Computed values

MnCo3Pt2Ni2 [P-4m2, No. 115] by LDA → magnetization M 1.27 Bohr magnetons per atom
Mn2Co3Zn [P-3m1, No. 164] by r²SCAN → magnetization M 1.77 Bohr magnetons per atom
CoCrS2Br2, sheet, uniaxial ε = -2% along the shortest lattice translation by LDA → magnetization M 0.50 Bohr magnetons per atom
MnBeSe2 [P-4m2, No. 115], ↑↑↓ by HSE → magnetization M 0.42 Bohr magnetons per atom